formula; system; method; remark; energy of the final state relative to the neutral dangling bond alone and HF in the gas [eV]
C adatom over second-layer C, dangling bond backed by three Si, near the SiO₂ interface on polar 4H-SiC; 0.5 Å into the amorphous SiO2 from interface 1, the Si face, (0001), of 4H-SiC against SiO2, total charge 0, reaction: C• + HF → C-F + H; HSE06; "one path at one site in one model; the released atom ends up bonded, not free; an end point may not be fully relaxed; not checked against measurements"; -0.55